Calculated properties

crystal; symmetry; method; remark; DOS within ~0.4 eV of EF [states/eV per atom]; near-EF spin polarization [%]; largest atomic spin magnetic moment [Bohr magnetons]
Ni6PdIr2Pt3; Pmm2; HSE06; doubtful: the cell isn't fully relaxed; 0.486; -28.25; 1.318